{"compound": "Pt₂SrSi₂", "space_group": "P4/nmm", "method": "r2SCAN+rVV10", "α_sol (flat surface) [%]": 35, "ratio of the second-largest to the largest principal plasma energy": 1, "volume-normalized absorption cross-section of a small spherical particle in water, averaged over λ = 400–700 nm [μm² per μm³]": 29.7}
{"compound": "SiClF₂", "space_group": "P1̄", "method": "r2SCAN+rVV10", "mean atomic volume [Å³/atom]": 19.0}